DFT results

Q: What does LAK on r²SCAN geometries give for an O atom (bonded to 2 In and 2 Zn; 3.95 Å from the defect) at interstitial H (charge -1; as a hydroxyl; nearest metals Zn at 2.1 Å, Ga at 2.4 Å, In at 2.5 Å, Zn at 2.6 Å and Zn at 2.7 Å) in amorphous InGaZnO4 (remark: such values missed their lab check; a learned potential made the glass; metals trap two of the electrons, and in HSE06 such forms are almost never as stable as charge +1; includes a lasting rearrangement of the glass)?
A: The ¹⁷O NMR quadrupolar coupling parameter C_Q is 2.43 MHz.